We ran revTPSS on HfSe₂ (hafnium(IV) selenide) (space group P6₃/mmc, #194) (remark: doubtful: it includes the strain energy of another functional's geometry) and found that its formation energy is -1.20 eV/atom. We ran r2SCAN on CaO₆RuSrZr (space group Pmmm, #47) (remark: doubtful: it includes the strain energy of another functional's geometry) and found that its formation energy is -2.77 eV/atom. When AuCs₂F₆Pd (space group Fm-3m, #225) is calculated with BLYP (remark: doubtful: it includes the strain energy of another functional's geometry), the formation energy is -1.88 eV/atom. When ScTi₆W (space group P-6m2, #187) is calculated with PET-OMAD-S (machine-learned potential), the formation energy is 0.11 eV/atom. When CuH₂Li (space group P6₃/mmc, #194) is calculated with LDA (remark: doubtful: it includes the strain energy of another functional's geometry), the formation energy is -0.14 eV/atom. When InGaNAs (space group R3m) is calculated with MS2, the formation energy is 0.21 eV/atom. When rock-salt tin antimonide is calculated with vdW-DF-C09, the formation energy is -0.05 eV/atom. We ran PET-OMat-S (machine-learned potential) on PtPdSTe (space group R3m) (remark: doubtful: it includes the strain energy of another functional's geometry) and found that its formation energy is -0.12 eV/atom.